Computed values

With DFT-r2SCAN, we obtain for an O atom (bonded to 1 In and 2 Zn; to 1 In, 1 Ga and 1 Zn without the defect; 2.51 Å from the defect) at an O vacancy (charge +2; the missing O was bonded to 1 In and 3 Zn; nearest metals In at 2.2 Å, Zn at 2.3 Å, Zn at 2.4 Å, Zn at 2.5 Å and Ga at 3.6 Å) in amorphous InGaZnO4 of low density (5.24 g/cm³) (remark: such values missed their lab check; a learned potential made the glass; includes a lasting rearrangement of the glass) a ¹⁷O quadrupole coupling constant (C_Q) of 6.50 MHz and a η$_{Q}$ of 0.31. Calculations on a Zn atom (bonded to 4 O; to 5 O without the defect; 2.43 Å from the defect) at an O vacancy holding one H (charge +1; as H on metal; the missing O was bonded to 1 In and 3 Zn; nearest metals Zn at 2.0 Å, Zn at 2.1 Å, Zn at 2.4 Å, In at 2.5 Å and In at 3.0 Å) in amorphous In-Ga-Zn oxide (In:Ga:Zn = 3:1:1) with DFT-r2SCAN (remark: not checked against measurements; a learned potential made the glass; without the cell's charged background, about 0.2 eV higher per unit of positive charge; with the core hole its sign may differ) yield a Zn 1s binding energy shift in the initial-state approximation, relative to the Zn mean in the pristine film of 0.11 eV and an initial-state Zn 1s core-level shift (CLS) from the same atom's binding energy in the pristine structure of 0.31 eV. Calculations on the reaction Ga(NMe3)* + 3 F* → Ga vacancy + GaF3(NMe3)(g) at a top Ga atom (originally bonded to 3 F and 2 O) on fluorinated β-phase Ga$_{2}$O$_{3}$(010) with 11.6 F per square nanometre (surface area of 1.37 nm² per cell) with r²SCAN+rVV10 (remark: not checked against measurements; the surface is metastable, as it has a lower form) yield an energy cost of releasing the etch product from the surface into the gas phase of 4.86 eV. With r²SCAN+rVV10//rev-vdW-DF2, we obtain for the step in which adsorbed NH$_{3}$ and adsorbed Cl react to give adsorbed NH$_{2}$ and adsorbed HCl on Ru(0001) (remark: not checked against measurements) a ΔE of reaction with adsorbates at infinite separation of 1.95 eV. With HSE06 ΔSCF on r²SCAN+rVV10 geometries, we obtain for an S atom (bonded to O and 2 Cl) of intact adsorbed SOCl2 on bare Si(100), with buckled dimers (p(2×2)) (coverage 0.85 per nm²) (remark: not checked against measurements; at best metastable, as a reacted form is lower; a bond of the surface opens; less sure, as electrons probably drifted into a level that the hole pulls down) a S 2p3/2 core-level shift relative to S bonded to O and 2 Cl in gas-phase SOCl$_{2}$ of -6.04 eV. With DD-r²SCAN, we obtain for Te on O's site in monoclinic HfO2 (P21/c) (on the O site with 4 Hf neighbours at a mean 2.20 Å, net spin 1 μB at charge +5 and 0 μB at charge +4, in a metastable form at charge +4) (remark: it has rearranged away from the named sites; one charge is never the lowest (negative U); an unsure charge correction) a transition level (4+/5+) above E$_{v}$ of 1.57 eV and a transition level (4+/5+) below E$_{c}$ of 5.01 eV. With PBEsol ΔSCF on HSE06 geometries, we obtain for an N atom (bonded to 1 H at 1.00 Å and 3 Ga at 1.95 to 1.96 Å; bonded to the added H; 6.2 Å into the GaN from the interface at the N face (000-1) of GaN) at interstitial H (charge +1; 5.2 Å into the GaN from the interface at the N face (000-1) of GaN) in a stack of SiO2 on the polar faces of GaN (remark: atoms' shifts narrowly missed their lab check; one small model of the interface) a ΔE$_{B}$(N 1s) relative to the same atom in the defect-free system of 1.03 eV, an initial-state term of ΔE$_{B}$(N 1s) relative to the same atom in the defect-free model of 0.65 eV and a N 1s ΔBE, final-state part (with defect minus without, same atom) of 0.38 eV. Calculations on N on O's site next to a vacancy of O in wurtzite ZnO (P63mc) (charge 0, spin 1/2, about Cs symmetry, nucleus: N with 4 Zn at 1.87 to 1.96 Å, part of the defect, 4.55 Å from the atom with the most spin) with r²SCAN on HSE06 geometries (remark: this charge is never the stable one) yield a ¹⁴N nuclear quadrupole coupling constant of 0.99 MHz and a Voronoi atomic spin population ρ of 0.077 electrons. Calculations on AlCl₃ on the α-cristobalite SiO₂(101) facet with 4.9 F atoms per nm² (molecular adsorbate, areal density 0.61 nm⁻²) with RPBE-D3//r²SCAN+rVV10 (remark: not checked against measurements; counts from the monomer, though the vapour can be largely dimers) yield an E$_{ads}$ (negative for stable adsorption) of -0.49 eV. With DFT-r2SCAN, we obtain for a Ga atom (bonded to 4 O; 2.96 Å from the defect) at interstitial H (charge -1; as H on metal; nearest metals Ga at 1.6 Å, Ga at 2.2 Å, Ga at 3.0 Å, Zn at 3.1 Å and Zn at 3.3 Å) in amorphous Ga-Zn mixed oxide with a molar Ga-to-Zn ratio of 1:1 (remark: such values missed their lab check; a learned potential made the glass; usually not the lowest form at this charge) a ⁷¹Ga QCC (C_Q) of 23.8 MHz and a η$_{Q}$ of 0.51. With PBEsol + transition-state theory with r²SCAN vibrations, we obtain for trigonal Cu-Al compound Cu$_{2}$Al$_{3}$ (P$\bar{3}$m1, no. 164) (stoichiometric composition) (remark: the same calculation in r2SCAN missed its lab check on diffusion in compounds; a lower path may exist) a local Arrhenius slope −k$_{B}$ ∂ln D/∂(1/T) at 300 °C for net-transport, non-tracer D of whole formula units within the basal plane of 1.29 eV, a log10 D of whole formula units (D in cm²/s, net transport, not tracer) at 100 °C, perpendicular to the c axis of -18.5, a log10 D of whole formula units (D in cm²/s, net transport, not tracer) at 300 °C, perpendicular to the c axis of -12.5 and a log10 D of whole formula units (D in cm²/s, net transport, not tracer) at 400 °C, perpendicular to the c axis of -10.8. Calculations on solid In(C7H14NOS)3 (C7H14NOS has SMILES CC(C)N(C(=O)[S-])C(C)C) (P$\bar{1}$ phase, molecular solid, 2 formula units in each primitive cell) with PBE0-D4//rev-vdW-DF2 (remark: the same calculation in rev-vdW-DF2 missed its lab check on differences between like compounds; melting and decomposition are ignored; this method overstates metal-organics' vapor pressures, on average over tenfold; a very soft mode may overstate the entropy and pressure) yield a decadic logarithm of the saturation pressure p$_{sat}$ in Pa at 25 °C of -6.8, a decadic logarithm of the saturation pressure p$_{sat}$ in Pa at 200 °C of 3.6, a decadic logarithm of the saturation pressure p$_{sat}$ in Pa at 250 °C of 5.3, a decadic logarithm of the saturation pressure p$_{sat}$ in Pa at 300 °C of 6.6 and a sublimation point at 1 Torr of 436 K. Calculations on Ti self-diffusion in bulk hcp Ti with DFT-r2SCAN (remark: this method missed its lab check) yield an Arrhenius activation energy for diffusion, including any point-defect formation term of 2.85 eV. Calculations on the [Sn(C$_{6}$H$_{5}$O$_{7}$)(H$_{2}$O)]⁻ anion in water (distorted seesaw, singlet, ligand bound by 1 alcohol O and 2 carboxyl O, protonated at carboxyl O; ligand, in any protonation state: citrate) with ωB97M-V/SMD//B3LYP-D4 with no outer waters yield a net atomic charge of tin from intrinsic atomic orbitals of 1.12 e, an intrinsic atomic orbital charge on the citrate ligand of -2.19 e, an IAO-derived charge of the aquo ligand of 0.07 e and a most positive H atomic charge (IAO) of 0.417 e. With HSE06-D3(BJ)//r²SCAN+rVV10, we obtain for the reaction GeH4(g) → GeH3* + H* (dissociative adsorption) at the two atoms of one dimer (bare Ge and bare Ge) on clean Si(001)-2×1, with its top layer of Ge (2.36 nm² cell) (remark: r2SCAN+rVV10 missed its lab check on barriers) an activation barrier relative to the adsorbed state of 0.67 eV, a transition state energy with respect to the isolated reactants of 0.21 eV, a reverse activation energy of 2.02 eV and an energetic span δE, max(E$_{j}$ − E$_{i}$) with state j after state i of 0.67 eV. With B2GP-PLYP-D3(BJ)//ωB97X-D3(BJ), we obtain for dissociative electron attachment to gas-phase In(O)H yielding H⁻ and InO (remark: not checked against measurements) a thermodynamic threshold (T = 0 K) of 2.00 eV. With DFT-r2SCAN, we obtain for an In atom (bonded to 5 O; 2.67 Å from the defect) at interstitial H (charge +1; as a hydroxyl; nearest metals Ga at 2.4 Å, In at 2.7 Å, In at 2.7 Å, Ga at 2.9 Å and Ga at 3.1 Å) in amorphous In-Ga-Zn-O (In:Ga:Zn = 4:1:1) (remark: such values missed their lab check, which had only other elements; a learned potential made the glass) a ¹¹⁵In nuclear quadrupole coupling constant (C_Q) of 376 MHz and a η$_{Q}$ of 0.80. With HSE06 on r²SCAN+rVV10 geometries, we obtain for a stack of MoSe2, WSe2 and WSe2 (bottom to top) in AbA BcB CaC stacking (registry given bottom first, anions in caps, strained to a shared lattice constant a) (remark: not checked against measurements) a calculated band gap of 1.49 eV. With r²SCAN+rVV10 on rescaled rev-vdW-DF2 geometries, we obtain for Ge in place of one Ni atom 5.2 Å below the ferromagnetic Ni(100) surface (remark: the same calculation in rev-vdW-DF2 missed its lab check on pure metals) a formation energy of substitutional Ge on the Ni site, referenced to solid Ge and ferromagnetic solid Ni of -0.82 eV. Calculations on a surface Ir atom (bonded to 9 Ir, and to C and Cr of the adsorbate; 0.2 Å above the adsorbate-free surface's top heavy atom) beside reacted Cr(CO)6 (split into C4CrO4 (on Ir) and 2 × CO (on Ir)) on clean (111) surface of iridium (adsorbed at an areal density of 0.98/nm²) with r²SCAN+rVV10 (remark: other products may be lower) yield an Ir-Ir bond length (min) of 2.70 Å, a longest Ir-Ir bond distance of 2.82 Å, an Ir(surface)-C(adsorbate) bond distance of 2.06 Å and an Ir(surface)-Cr(adsorbate) bond distance of 2.57 Å. Calculations on the gas-phase dissociation SiMe3Br⁻ (in loosely held pieces) → SiMe2Br + CH3⁻ with ωB97M-V//ωB97X-D3(BJ) (remark: not checked against measurements; the ion is at best metastable) yield a reaction energy for dissociation at 0 K of 3.27 eV. Calculations on CH$_{3}$OH* → CH$_{2}$OH* + H* on Mo(110) precovered with 6.2 Br/nm² (in-plane cell area 1.12 nm²) with harmonic transition-state theory on RPBE//rev-vdW-DF2 yield a log10 of the forward rate coefficient in s⁻¹ at 200 °C of 0.5, a log10 of the forward rate coefficient in s⁻¹ at 300 °C of 2.5, a log10 of the forward rate coefficient in s⁻¹ at 400 °C of 4.0 and a log10 of the reverse rate coefficient in s⁻¹ per surface site at 300 °C, for unit coverages of the reacting species of 4.5. With DD-RSH-CAM, we obtain for Ni at an interstitial site in rutile SnO$_{2}$ (P4$_{2}$/mnm, no. 136) (remark: a lower state may be missing; this method missed its lab check on levels) a zero-phonon energy for electron capture at a centre of charge +3 of 3.68 eV, a relaxation energy for electron capture in charge state +3 of 1.24 eV, an average vibrational quantum for electron capture by a centre of charge +3 of 80 meV, a lower-bound Huang-Rhys factor for capture of an electron by the defect with charge +3 of 15.4, a classical electron capture barrier for charge state +3 of 1.21 eV and an E$_{em}$ (radiative e⁻ capture, initial charge +3) of 2.44 eV. With B2GP-PLYP-D3(BJ)//ωB97X-D3(BJ), we obtain for the gas-phase ion-pair formation e⁻ + GeH3(OSiMe3) → GeH2(OSiMe3)⁺ + H⁻ + e⁻ (remark: not checked against measurements) a thermodynamic threshold (T = 0 K) of 9.91 eV.